Simulation summary

tetragonal ordered Mg<sub>0.25</sub>Zn<sub>0.75</sub>O in I-42m by DFT-PBE (remark: doubtful) => static dielectric constant ε<sub>0</sub> 9.0
monoclinic P<sub>2</sub>Se<sub>3</sub> in P2<sub>1</sub>/c by PBE+D3(BJ) => static dielectric constant ε<sub>0</sub> 12.4
trigonal ordered Sc<sub>0.5</sub>Al<sub>0.5</sub>N in P3m1 by DFT-PBE => static dielectric constant ε<sub>0</sub> 11.9
monoclinic ordered Ge<sub>0.75</sub>Si<sub>0.25</sub>O<sub>2</sub> in P2, +4.5% [100] uniaxial strain by DFT-PBE => static dielectric constant ε<sub>0</sub> 15.8